Calculated properties

Ag/Ta(110) (single adatom, 3% biaxial compression)
functional: PBEsol
remark: the same calculation in r2SCAN+rVV10 missed its lab check on metal adatoms
adsorption energy from the free atom (negative if bound): -3.386 eV

adsorbed Co monomer on O-modified Cu(100) (¼ ML O)
functional: r2SCAN+rVV10
remark: this method missed its lab check on metal adatoms; the added element's arrangement is assumed
adsorption energy from the free atom (negative if bound): -3.982 eV

Y_1 on Pt(111)
functional: r2SCAN+rVV10
remark: this method missed its lab check on metal adatoms; the program warned about an electronic state
adsorption energy from the free atom (negative if bound): -7.581 eV

Cu/graphene (single adatom) at 1.5% biaxial tension
functional: PBEsol
remark: the same calculation in r2SCAN+rVV10 missed its lab check on metal adatoms
adsorption energy from the free atom (negative if bound): -0.616 eV

lone Rh adatom on Rh(111) precovered with 0.25 ML of N
functional: r2SCAN+rVV10
remark: this method missed its lab check on metal adatoms; the slab's magnetism may be an artefact; the added element's arrangement is assumed
adsorption energy from the free atom (negative if bound): -5.398 eV

Ti_1 on Ir(110)
functional: RPBE
remark: the same calculation in r2SCAN+rVV10 missed its lab check on metal adatoms
adsorption energy from the free atom (negative if bound): -6.658 eV

single Si adatom on monolayer WS₂
functional: PBEsol
remark: not checked against measurements
adsorption energy from the free atom (negative if bound): -1.415 eV

single Ga adatom on monolayer MoSe₂
functional: PBEsol
remark: the same calculation in r2SCAN+rVV10 missed its lab check on metal adatoms
adsorption energy from the free atom (negative if bound): -1.370 eV

B_1 on Ti(0001)
functional: r2SCAN+rVV10
remark: not checked against measurements; the adatom is metastable, as it's lower once it enters or rearranges the surface
adsorption energy from the free atom (negative if bound): -5.472 eV

F_1 on Zn(0001)
functional: PBEsol
remark: not checked against measurements
adsorption energy from the free atom (negative if bound): -4.366 eV

a single Ti adatom on Al(111) under 1.5% of biaxial tension
functional: r2SCAN+rVV10
remark: this method missed its lab check on metal adatoms
adsorption energy from the free atom (negative if bound): -2.945 eV